Calculated properties

Compound, System, Method, Remark, Total electron-impact ionization cross section at 100 eV [Å²], Total electron-impact ionization cross section at 200 eV [Å²], Total electron-impact ionization cross section at 500 eV [Å²], Total electron-impact ionization cross section at 1000 eV [Å²]
gaseous WF5(OiPr), name: pentafluoro(isopropoxo)tungsten, binary-encounter-Bethe (BEB) theory on Hartree-Fock orbitals with an ωB97M-V threshold, not checked against measurements; Hartree-Fock's electronic state may differ from DFT's, 16.0, 14.3, 9.23, 5.82
gaseous BF3(PMe3), name: trifluoro(trimethylphosphine)boron, binary-encounter-Bethe (BEB) theory on Hartree-Fock orbitals with an ωB97M-V threshold, not checked against measurements, 14.8, 12.6, 7.79, 4.83
gaseous GaCl2Br, name: bromodichlorogallium, binary-encounter-Bethe (BEB) theory on Hartree-Fock orbitals with an ωB97M-V threshold, not checked against measurements, 11.6, 9.15, 5.44, 3.35
gaseous AlCl2Br, name: bromodichloroaluminium, binary-encounter-Bethe (BEB) theory on Hartree-Fock orbitals with an ωB97M-V threshold, not checked against measurements, 11.5, 8.75, 4.94, 2.95
gaseous ZnCl2, name: zinc dichloride, binary-encounter-Bethe (BEB) theory on Hartree-Fock orbitals with an ωB97M-V threshold, not checked against measurements, 8.58, 6.95, 4.28, 2.69
gaseous SnMe2(OH)2, name: dihydroxodimethyltin, binary-encounter-Bethe (BEB) theory on Hartree-Fock orbitals with an ωB97M-V threshold, not checked against measurements, 12.4, 10.0, 5.96, 3.63
gaseous RhF(OH), name: fluoro(hydroxo)rhodium, binary-encounter-Bethe (BEB) theory on Hartree-Fock orbitals with an ωB97M-V threshold, not checked against measurements; Hartree-Fock's electronic state may differ from DFT's, 7.24, 6.43, 4.15, 2.62
gaseous GaH2(OEt), name: ethoxodihydridogallium, binary-encounter-Bethe (BEB) theory on Hartree-Fock orbitals with an ωB97M-V threshold, not checked against measurements, 10.7, 8.75, 5.38, 3.36
gaseous BH3(NMe3), name: trihydrido(trimethylamine)boron, binary-encounter-Bethe (BEB) theory on Hartree-Fock orbitals with an ωB97M-V threshold, not checked against measurements, 13.1, 10.3, 6.02, 3.64
gaseous PdOCl, name: chlorooxopalladium, binary-encounter-Bethe (BEB) theory on Hartree-Fock orbitals with an ωB97M-V threshold, not checked against measurements; its ionization threshold is unsure; Hartree-Fock's electronic state may differ from DFT's, 9.09, 7.55, 4.63, 2.87
gaseous CH, name: methylidyne, binary-encounter-Bethe (BEB) theory on Hartree-Fock orbitals with an ωB97M-V threshold, not checked against measurements, 2.43, 1.90, 1.10, 0.660
gaseous GeOCl2, name: dichlorooxogermanium, binary-encounter-Bethe (BEB) theory on Hartree-Fock orbitals with an ωB97M-V threshold, not checked against measurements, 9.58, 7.64, 4.49, 2.72
gaseous MnOBr, name: bromooxomanganese, binary-encounter-Bethe (BEB) theory on Hartree-Fock orbitals with an ωB97M-V threshold, not checked against measurements; its ionization threshold is unsure; Hartree-Fock's electronic state may differ from DFT's; spin-contaminated, 8.07, 6.59, 4.04, 2.50
gaseous Sn(nBu)Cl3, name: butyltrichlorotin, binary-encounter-Bethe (BEB) theory on Hartree-Fock orbitals with an ωB97M-V threshold, not checked against measurements, 21.5, 16.8, 9.68, 5.82
gaseous MoO2Cl(OtBu), name: (tert-butoxo)chlorodioxomolybdenum, binary-encounter-Bethe (BEB) theory on Hartree-Fock orbitals with an ωB97M-V threshold, not checked against measurements; Hartree-Fock's electronic state may differ from DFT's, 19.5, 16.2, 9.86, 6.07
gaseous RuH2(PF3)4, name: dihydridotetrakis(trifluorophosphine)ruthenium, binary-encounter-Bethe (BEB) theory on Hartree-Fock orbitals with an ωB97M-V threshold, not checked against measurements; Hartree-Fock's electronic state may differ from DFT's, 24.2, 22.1, 14.5, 9.22
gaseous BCl2(NSi2H6), name: dichloro(disilylamino)borane, binary-encounter-Bethe (BEB) theory on Hartree-Fock orbitals with an ωB97M-V threshold, not checked against measurements, 16.2, 12.5, 7.16, 4.29
gaseous InCl3(OMe2), name: trichloro(dimethyl ether)indium, binary-encounter-Bethe (BEB) theory on Hartree-Fock orbitals with an ωB97M-V threshold, not checked against measurements, 19.0, 15.3, 9.18, 5.61
gaseous AlH2Cl, name: chlorodihydridoaluminium, binary-encounter-Bethe (BEB) theory on Hartree-Fock orbitals with an ωB97M-V threshold, not checked against measurements, 6.50, 4.85, 2.70, 1.60
gaseous SiH3(vinyl), name: vinylsilane, binary-encounter-Bethe (BEB) theory on Hartree-Fock orbitals with an ωB97M-V threshold, not checked against measurements, 8.55, 6.55, 3.73, 2.24
gaseous FCO, name: fluoroformyl radical, binary-encounter-Bethe (BEB) theory on Hartree-Fock orbitals with an ωB97M-V threshold, not checked against measurements, 3.62, 3.30, 2.16, 1.37
gaseous CFClBr2, name: dibromochlorofluoromethane, binary-encounter-Bethe (BEB) theory on Hartree-Fock orbitals with an ωB97M-V threshold, not checked against measurements, 12.2, 9.65, 5.66, 3.43
gaseous SnH3(CF3), name: trihydrido(trifluoromethyl)tin, binary-encounter-Bethe (BEB) theory on Hartree-Fock orbitals with an ωB97M-V threshold, not checked against measurements, 8.56, 7.30, 4.58, 2.86
gaseous Si(OH)3(OMe), name: trihydroxy(methoxy)silane, binary-encounter-Bethe (BEB) theory on Hartree-Fock orbitals with an ωB97M-V threshold, not checked against measurements, 11.4, 9.77, 6.07, 3.76
gaseous SbO2Br, name: bromodioxoantimony, binary-encounter-Bethe (BEB) theory on Hartree-Fock orbitals with an ωB97M-V threshold, not checked against measurements, 9.37, 7.57, 4.50, 2.74
gaseous SiHCl2Br, name: bromodichlorosilane, binary-encounter-Bethe (BEB) theory on Hartree-Fock orbitals with an ωB97M-V threshold, not checked against measurements, 12.0, 9.19, 5.21, 3.11
gaseous TaF5(NHMe2), name: (dimethylamine)pentafluorotantalum, binary-encounter-Bethe (BEB) theory on Hartree-Fock orbitals with an ωB97M-V threshold, not checked against measurements; Hartree-Fock's electronic state may differ from DFT's, 14.5, 13.1, 8.47, 5.35
gaseous Ti(NCO)4, name: tetrakis(isocyanato)titanium, binary-encounter-Bethe (BEB) theory on Hartree-Fock orbitals with an ωB97M-V threshold, not checked against measurements; Hartree-Fock's electronic state may differ from DFT's, 18.2, 15.8, 9.93, 6.20
gaseous InCl(OH)2, name: chlorodihydroxoindium, binary-encounter-Bethe (BEB) theory on Hartree-Fock orbitals with an ωB97M-V threshold, not checked against measurements, 9.83, 8.37, 5.24, 3.28
gaseous SiF3(OEt), name: ethoxytrifluorosilane, binary-encounter-Bethe (BEB) theory on Hartree-Fock orbitals with an ωB97M-V threshold, not checked against measurements, 10.8, 9.54, 6.09, 3.82
gaseous RhCl2, name: rhodium dichloride, binary-encounter-Bethe (BEB) theory on Hartree-Fock orbitals with an ωB97M-V threshold, not checked against measurements; Hartree-Fock's electronic state may differ from DFT's, 10.4, 8.30, 4.92, 3.00
gaseous SiH3(OEt), name: ethoxysilane, binary-encounter-Bethe (BEB) theory on Hartree-Fock orbitals with an ωB97M-V threshold, not checked against measurements, 10.4, 8.33, 4.90, 2.97